| crystal | system | method | remark | Ir 4f7/2 core-level binding energy relative to E<sub>F</sub> (calibrated against one experimental peak) [eV] | ΔBE(Ir 4f7/2) vs. the substrate peak [eV] |
|---|---|---|---|---|---|
| bare Ir(111) | surface Ir atom (bonded to 9 Ir, and to C of the adsorbate; 0.1 Å above the adsorbate-free surface's top heavy atom; one of 3 alike) beside intact adsorbed dicobalt hexacarbonyl tert-butylacetylene, coverage 0.63 per nm² | RPBE ΔSCF on r²SCAN+rVV10 geometries | its lab check passed, but had no case like this; partly dissociated, with a bond stretched by over 18%; at best metastable, as a reacted form is lower | 60.74 | -0.06 |